DFT results

ZrMo2SnSe8 [No. 10] was studied in r2SCAN+rVV10, where its cell length a equals 6.270 Å, its cell parameter along the b axis equals 3.603 Å, its lattice parameter c equals 12.35 Å, its mass per unit volume equals 6.154 g/cm3, its average distance from each atom to its closest neighbor equals 2.623 Å and its lattice angle β of the conventional cell equals 90.52 °.
Na2CaHfTe4 [No. 10] (biaxially strained by +2% in the (010) plane) was studied in hybrid DFT (HSE06), where its cell length a equals 7.764 Å, its cell parameter along the b axis equals 4.265 Å, its lattice parameter c equals 8.017 Å, its mass per unit volume equals 5.092 g/cm3, its average distance from each atom to its closest neighbor equals 3.041 Å and its min. Hf–1NN distance equals 2.907 Å.